First-principles data

crystal  symmetry  system  functional  ionisation energy [eV]
orthorhombic MgZn2Te3  Cmc2_1  (010) surface, 11.4 Å slab  GGA-PBEsol  5.32
monoclinic RhNbO4  P2/c  (010) surface, 11.4 Å slab  r²SCAN  6.77
Mg2BN2Br  -  (010) film, about 10 Å thick  vdW-DF3-opt2  5.44
Cs2Ga2As2O  -  (110) slab, thickness ≈ 8 Å, indices referred to the ordered cell, K substituted for the outermost Cs  LDA  3.68